Zr3CoSi3 (zirconium cobalt silicide) [C2/m, No. 12] by r2SCAN => formation enthalpy -0.92 eV per atom
PdAg6 intermetallic [R-3m, No. 166], (10-17) facet by PBEsol => work function 4.59 eV